According to optB88-vdW//rev-vdW-DF2, the reaction Rh(MeCp)(chd)* + O* → Rh(MeCp)* + cyclo[CH(O)CH2CH2CHCHCH]* on Rh(111) (chd: 1,3-cyclohexadiene) (remark: the same calculation in rev-vdW-DF2 missed its lab check; only an estimate, as no saddle converged; further bonds break past the saddle) has an activation energy relative to the separately adsorbed reactants of 1.84 eV.